Crystal; System; Theory; Remark; Result
amorphous In-Zn oxide (In:Zn = 1:3); "Zn atom (bonded to 4 O; 2.49 Å from the defect) at interstitial H (charge +1; as a hydroxyl; nearest metals Zn at 2.4 Å, Zn at 2.4 Å, Zn at 2.5 Å, Zn at 2.5 Å and In at 3.0 Å)"; LAK on r2SCAN geometries; "such values missed their lab check; a learned potential made the glass; includes a lasting rearrangement of the glass"; ⁶⁷Zn NMR quadrupolar coupling parameter C_Q -18.1 MHz
gallium zinc oxide (amorphous, 2 Ga per 1 Zn); Zn atom (bonded to 4 O at 1.93 to 2.10 Å), defect-free, quenched sample 7; HSE06 on r2SCAN geometries; "such values missed their lab check; a learned potential made the glass"; ⁶⁷Zn NMR quadrupolar coupling parameter C_Q -20.0 MHz
amorphous oxide with a metal composition of In:Ga:Zn = 2:1:2; "Zn atom (neighbours O at 2.03, 2.06, 2.19 and 2.50 Å; H at 1.57 Å; nearest metal Zn at 2.72 Å; 1.57 Å from the defect) at interstitial H (charge -1; as H on metal; nearest metals Zn at 1.6 Å, Ga at 2.9 Å, In at 3.0 Å, Zn at 3.0 Å and In at 3.5 Å)"; r2SCAN; "such values missed their lab check; a learned potential made the glass; usually not the lowest form at this charge"; "⁶⁷Zn NMR quadrupolar coupling parameter C_Q -34.1 MHz; EFG asymmetry parameter η 0.69"
indium zinc oxide (amorphous, 1 In per 2 Zn); Zn atom (bonded to 5 O at 1.95 to 2.46 Å), defect-free, quenched sample 4; HSE06 on r2SCAN geometries; "such values missed their lab check; a learned potential made the glass"; ⁶⁷Zn NMR quadrupolar coupling parameter C_Q -17.6 MHz
InGaZnO4 (amorphous, low density, 4.75 g/cm³); "Zn atom (neighbours O at 1.94, 1.94 and 2.03 Å; H at 1.62 Å; nearest metal Ga at 2.84 Å; 1.62 Å from the defect) at an O vacancy holding one H (charge -1; as H on metal; the missing O was bonded to 3 In; nearest metals In at 1.7 Å, In at 1.7 Å, In at 2.2 Å, Zn at 3.1 Å and Zn at 3.3 Å)"; LAK on r2SCAN geometries; "such values missed their lab check; a learned potential made the glass; it may ionize in a larger cell; metals trap two of the electrons, and in HSE06 such forms are almost never as stable as charge +1"; "⁶⁷Zn NMR quadrupolar coupling parameter C_Q 18.7 MHz; EFG asymmetry parameter η 0.39"
amorphous oxide with a metal composition of In:Ga:Zn = 2:1:3; Zn atom (bonded to 5 O at 1.96 to 2.19 Å), defect-free, quenched sample 5; HSE06 on r2SCAN geometries; "such values missed their lab check; a learned potential made the glass"; ⁶⁷Zn NMR quadrupolar coupling parameter C_Q 7.4 MHz
amorphous oxide with a metal composition of In:Ga:Zn = 5:1:6; "Zn atom (bonded to 4 O; 3.69 Å from the defect) at an O vacancy (charge 0; the missing O was bonded to 1 In and 3 Zn; nearest metals In at 1.8 Å, Zn at 1.9 Å, Zn at 2.1 Å, Zn at 2.7 Å and Zn at 3.7 Å)"; HSE06 on r2SCAN geometries; "such values missed their lab check; a learned potential made the glass"; ⁶⁷Zn NMR quadrupolar coupling parameter C_Q -23.1 MHz
amorphous In-Ga-Zn oxide (In:Ga:Zn = 1:3:2); "Zn atom (bonded to 5 O; to 4 O without the defect; 3.82 Å from the defect) at an O vacancy (charge 0; the missing O was bonded to 3 Ga; nearest metals Ga at 1.6 Å, Ga at 2.5 Å, Zn at 2.6 Å, Ga at 2.6 Å and Ga at 3.3 Å)"; r2SCAN; "such values missed their lab check; a learned potential made the glass; the sign means little, as η is near 1"; "⁶⁷Zn NMR quadrupolar coupling parameter C_Q -16.1 MHz; EFG asymmetry parameter η 0.97"
gallium zinc oxide (amorphous, 1 Ga per 2 Zn); "Zn atom (bonded to 4 O; 3.93 Å from the defect) at an O vacancy (charge +2; the missing O was bonded to 1 Ga and 3 Zn; nearest metals Ga at 1.8 Å, Zn at 2.2 Å, Zn at 2.3 Å, Zn at 2.3 Å and Zn at 3.1 Å)"; HSE06 on r2SCAN geometries; "such values missed their lab check; a learned potential made the glass"; ⁶⁷Zn NMR quadrupolar coupling parameter C_Q 15.9 MHz
gallium zinc oxide (amorphous, 1 Ga per 5 Zn); Zn atom (bonded to 4 O at 1.86 to 2.22 Å), defect-free, quenched sample 5; r2SCAN; "such values missed their lab check; a learned potential made the glass"; "⁶⁷Zn NMR quadrupolar coupling parameter C_Q -40.4 MHz; EFG asymmetry parameter η 0.34"
amorphous oxide with a metal composition of In:Ga:Zn = 1:3:6; "Zn atom (bonded to 4 O; 2.65 Å from the defect) at interstitial H (charge +1; as a hydroxyl; nearest metals Zn at 2.3 Å, Zn at 2.4 Å, Ga at 2.5 Å, Zn at 2.6 Å and Ga at 2.7 Å)"; HSE06 on r2SCAN geometries; "such values missed their lab check; a learned potential made the glass"; ⁶⁷Zn NMR quadrupolar coupling parameter C_Q 28.6 MHz
gallium zinc oxide (amorphous, 5 Ga per 1 Zn); "Zn atom (bonded to 4 O and 1 H; to 4 O without the defect; 2.15 Å from the defect) at an O vacancy with one H 3.9 Å away (charge -1; as H on metal; the missing O was bonded to 2 Ga and 2 Zn; the metals nearest to the vacant site are Ga at 1.4 Å, Ga at 1.7 Å, Ga at 2.1 Å, Ga at 3.0 Å and Ga at 3.6 Å)"; LAK on r2SCAN geometries; "such values missed their lab check; a learned potential made the glass; metals trap two of the electrons"; ⁶⁷Zn NMR quadrupolar coupling parameter C_Q 26.5 MHz